{"compound": "amorphous As12Ge8Se80", "method": "DFT (r2SCAN)", "remark": "a learned potential made the glass", "static dielectric constant": 8.91}
{"compound": "a-Si–Hf–La–O (13.2 at.% Si, 12.5 at.% Hf, 9.1 at.% La and 65.2 at.% O)", "method": "DFT (r2SCAN)", "remark": "a learned potential made the glass", "static dielectric constant": 13.1}
{"compound": "a-Si–B–La–Zn–O (23.6 at.% Si, 7.5 at.% B, 2.5 at.% La, 2.1 at.% Zn and 64.3 at.% O)", "method": "DFT (r2SCAN)", "remark": "a learned potential made the glass", "static dielectric constant": 5.02}
{"compound": "a-GeSbSe (atomic ratio Ge:Sb:Se = 13:15:72)", "method": "DFT (r2SCAN)", "remark": "a learned potential made the glass", "static dielectric constant": 12.4}
{"compound": "amorphous In76Sn14Zn10 oxide", "method": "DFT (r2SCAN)", "remark": "a learned potential made the glass", "static dielectric constant": 15.9}
{"compound": "a-Si–Al–Li–O (23 at.% Si, 9.7 at.% Al, 4.5 at.% Li and 62.8 at.% O)", "method": "DFT (r2SCAN)", "remark": "a learned potential made the glass", "static dielectric constant": 5.19}
{"compound": "a-La–Zr–Te–O (19.4 at.% La, 14.6 at.% Zr, 2.6 at.% Te and 63.4 at.% O)", "method": "DFT (r2SCAN)", "remark": "a learned potential made the glass", "static dielectric constant": 24.3}
{"compound": "a-Zn–In–Si–Hf–O (13.9 at.% Zn, 10.3 at.% In, 10.3 at.% Si, 5.2 at.% Hf and 60.3 at.% O)", "method": "DFT (r2SCAN)", "remark": "a learned potential made the glass", "static dielectric constant": 13.1}